Calculated properties

compound  symmetry  theory  net moment [μB/atom]
CsRu(CN)3  Fm-3m  r2SCAN+rVV10  0.0
Sn4As3Se  R-3m  DFT (r2SCAN)  0.0
BiMo3Te3 (bismuth molybdenum telluride)  Imma  r2SCAN+rVV10  0.0
CaSi2B2O8  P-3  DFT (r2SCAN)  0.0
RhVO4 (rhodium vanadium oxide)  P2/c  r2SCAN+U  0.0
BiAuO2 (bismuth gold oxide)  Pnma  DFT (r2SCAN)  0.0
Au2Bi3  P63/mmc  r2SCAN+rVV10  0.0
Ba3PbRuO6 (barium lead ruthenium oxide)  R-3c  DFT (r2SCAN)  0.0
KPt2Se3 (potassium platinum selenide)  R-3m  optB86b-vdW  0.0
Ba3In2O6 (barium indium oxide)  I4/mmm  hybrid DFT (HSE06)  0.0
AlTi3V2N3  P4/mmm  DFT (r2SCAN)  0.0
Sr4Sb2Te  I-42d  r2SCAN+rVV10  0.0
Mg2SeS  I-42d  DFT (r2SCAN)  0.0
BaSnIr2O6 (barium tin iridium oxide)  Cmcm  hybrid DFT (HSE06)  0.0
Zr6AuIn intermetallic  F4132  DFT (r2SCAN)  0.0
BaGa(BO3)F2  P63/m  DFT (r2SCAN)  0.0
CuVMoO6  C2  DFT (r2SCAN)  0.0
Cr3Rh2O12 (chromium rhodium oxide)  Pbcn  r2SCAN+U  0.0
Rb11Ag3O5 (rubidium silver oxide)  R3m  rev-vdW-DF2  0.0
ScIr3B (scandium iridium boride)  Pm-3m  DFT (r2SCAN)  0.0
MoSi2N4  P63/mmc  hybrid DFT (HSE06)  0.0
InGaVO4  Imma  DFT (r2SCAN)  0.0
Ca2(O2)F2  P-3m1  r2SCAN+rVV10  0.0
CuNiSe4  P21/c  DFT (r2SCAN)  0.0